With B3LYP-D4/C-PCM with no outer waters, we obtain for aqueous-phase [Zr(C2H3O3)(OH)(H2O)5]2+ (dodecahedral, singlet, ligand bound by 1 alcohol OH and 1 carboxyl O, protonated at coordinated alcohol O; ligand, in any protonation state: glycolate) an O–H distance for the bond involving the most positive hydrogen atom of 0.972 Å, a zero-point vibrational energy (ZPVE) of 510.7 kJ/mol and a CN(Zr) of 8.
Calculations on [WF2(OH)4]²⁻(aq) (octahedral triplet, two unpaired electrons) with B3LYP-D4/C-PCM with no outer waters yield an O–H distance for the bond involving the most positive hydrogen atom of 0.970 Å, a zero-point vibrational energy (ZPVE) of 141.4 kJ/mol and a CN(W) of 6.
Calculations on aqueous [PdI(H2O)3]⁺ (square planar, singlet) with B3LYP-D4/C-PCM with no outer waters yield an O–H distance for the bond involving the most positive hydrogen atom of 0.975 Å, a zero-point vibrational energy (ZPVE) of 202.2 kJ/mol and a CN(Pd) of 4.
With B3LYP-D4/C-PCM with no outer waters, we obtain for the uncharged aqueous species [WO(C2H4NO2)(OH)2(H2O)] (distorted octahedral, doublet, ligand bound by 1 amine N and 1 carboxyl O; ligand, in any protonation state: glycinate) an O–H distance for the bond involving the most positive hydrogen atom of 0.973 Å, a zero-point vibrational energy (ZPVE) of 327.8 kJ/mol and a CN(W) of 6.